First-principles data

We ran PBEsol at r2SCAN's lattice on interstitial H in CaF2 (space group Fm-3m) (charge +1, D2h symmetry) and found that its interatomic distance d_H–F from the defect H, averaged over 2 adjacent F atoms is 1.132 Å and its H···F distance from the defect H atom to the nearest acceptor it points toward is 1.133 Å.